Crystal, System, Theory, Remark, Mean F-W ICOHP (added F bonded to 2 W) [eV], Mean F-W bond order ICOBI (added F bonded to 2 W)
clean W(110) surface after uptake of 10.6 F atoms/nm², "periodic surface cell, 0.85 nm² in area", r2SCAN+rVV10, from a provisional projection, -3.02, 0.31